With LAK on r²SCAN geometries, we obtain for a Zn atom (bonded to 4 O; 3.08 Å from the defect) at an O vacancy with one H 4.0 Å away (charge -1; as H on metal; the missing O was bonded to 4 Zn; the metals nearest to the vacant site are In at 1.9 Å, Zn at 2.0 Å, Zn at 2.0 Å, Zn at 2.0 Å and In at 3.2 Å) in In-Zn-O in the amorphous phase (In:Zn at. ratio 1:5) (remark: such values missed their lab check; a learned potential made the glass; it may ionize in a larger cell; metals trap two of the electrons, and in HSE06 such forms are almost never as stable as charge +1) a nuclear quadrupole coupling constant C_Q of ⁶⁷Zn of -27.2 MHz. Calculations on a Zn atom (bonded to 3 O and 1 H; to 3 O without the defect; 1.70 Å from the defect) at an O vacancy holding one H (charge -1; as H on metal; the missing O was bonded to 1 Ga and 3 Zn; nearest metals Zn at 1.7 Å, Zn at 1.9 Å, Ga at 2.2 Å, Zn at 2.6 Å and Ga at 3.2 Å) in amorphous Ga-Zn oxide (Ga:Zn = 1:1) with r²SCAN (remark: such values missed their lab check; a learned potential made the glass; metals trap two of the electrons) yield a nuclear quadrupole coupling constant C_Q of ⁶⁷Zn of 24.9 MHz and a η (EFG) of 0.42. Calculations on a Zn atom (bonded to 4 O at 1.90 to 2.06 Å) in amorphous In-Zn oxide (In:Zn = 1:2) (defect-free, quenched sample 4) with r²SCAN (remark: such values missed their lab check; a learned potential made the glass) yield a nuclear quadrupole coupling constant C_Q of ⁶⁷Zn of -18.3 MHz and a η (EFG) of 0.12. With r²SCAN, we obtain for a Zn atom (bonded to 4 O; 3.89 Å from the defect) at an O vacancy holding two H (charge 0; as two H on metals; the missing O was bonded to 1 Ga and 3 Zn; nearest metals Ga at 1.6 Å, Zn at 2.1 Å, Zn at 2.2 Å, Zn at 3.0 Å and Zn at 3.5 Å) in Ga-Zn-O in the amorphous phase (Ga:Zn at. ratio 1:5) (remark: such values missed their lab check; a learned potential made the glass; includes a lasting rearrangement of the glass) a nuclear quadrupole coupling constant C_Q of ⁶⁷Zn of 23.1 MHz and a η (EFG) of 0.32. With LAK on r²SCAN geometries, we obtain for a Zn atom (bonded to 4 O; 3.66 Å from the defect) at an O vacancy holding two H (charge 0; as two H on metals; the missing O was bonded to 2 Ga and 1 Zn; nearest metals Ga at 1.8 Å, Ga at 1.9 Å, Zn at 2.5 Å, Ga at 2.6 Å and Zn at 3.2 Å) in amorphous In-Ga-Zn oxide (In:Ga:Zn = 1:3:6) (remark: such values missed their lab check; a learned potential made the glass) a nuclear quadrupole coupling constant C_Q of ⁶⁷Zn of 13.0 MHz. Calculations on a Zn atom (bonded to 5 O; to 4 O without the defect; 2.30 Å from the defect) at interstitial H (charge -1; as a hydroxyl; nearest metals Zn at 2.3 Å, Zn at 2.4 Å, Ga at 2.7 Å, Zn at 2.9 Å and Ga at 3.0 Å) in In-Ga-Zn oxide (amorphous, 2:1:3 metal atomic ratio) with LAK on r²SCAN geometries (remark: such values missed their lab check; a learned potential made the glass; it may ionize in a larger cell; metals trap two of the electrons, and in HSE06 such forms are almost never as stable as charge +1) yield a nuclear quadrupole coupling constant C_Q of ⁶⁷Zn of -13.1 MHz. Calculations on a Zn atom (bonded to 4 O; 2.34 Å from the defect) at two interstitial H from a split H2 (charge 0; as one H on metal and a hydroxyl; the metals nearest to either H are Zn at 1.6 Å, Zn at 2.3 Å, Zn at 2.4 Å, Zn at 2.4 Å and Zn at 2.6 Å) in In-Zn-O in the amorphous phase (In:Zn at. ratio 1:3) with LAK on r²SCAN geometries (remark: such values missed their lab check; a learned potential made the glass) yield a nuclear quadrupole coupling constant C_Q of ⁶⁷Zn of 26.2 MHz. With r²SCAN, we obtain for a Zn atom (neighbours O at 1.98 and 2.10 Å; H at 1.56 Å; nearest metal Zn at 2.71 Å; 1.56 Å from the defect) at an O vacancy with one H 2.6 Å away (charge -1; as H on metal; the missing O was bonded to 4 Zn; the metals nearest to the vacant site are Zn at 1.5 Å, Zn at 1.6 Å, Zn at 1.8 Å, Zn at 2.1 Å and Zn at 3.5 Å) in Ga-Zn-O in the amorphous phase (Ga:Zn at. ratio 1:2) (remark: such values missed their lab check; a learned potential made the glass; metals trap two of the electrons, and in HSE06 such forms are almost never as stable as charge +1; the sign means little, as η is near 1) a nuclear quadrupole coupling constant C_Q of ⁶⁷Zn of 31.6 MHz and a η (EFG) of 0.97.